First-principles data

| Crystal | Symmetry | Case | Method | Remark | ⁹¹Zr dipolar hyperfine term T (A∥ = a_iso + 2T) [MHz] |
|---|---|---|---|---|---|
| ZrHfO4 | Pc | hafnium–oxygen divacancy (V_Hf–V_O), polar orthorhombic phase, Hf and Zr in alternate (001) planes, charge -1, spin 1/2, on the O site with 2 Hf and 1 Zr at a mean 2.11 Å, about C1 symmetry, nucleus: Zr with 7 O at 2.10 to 2.25 Å, 2.1 Å from the atom with the most spin | r2SCAN on HSE06 geometries | this charge is never the stable one; the isotropic part lacks core polarization; in a test radical the isotropic part was over 25% off the all-electron value | -0.83 |
| monoclinic ZrO2 | P21/c | interstitial O, charge +1, spin 1/2, about C1 symmetry, nucleus: Zr with 8 O at 2.10 to 2.30 Å, 2.19 Å from the atom with the most spin | r2SCAN on HSE06 geometries | this charge is never the stable one; the isotropic part lacks core polarization; in a test radical the isotropic part was over 25% off the all-electron value | -0.28 |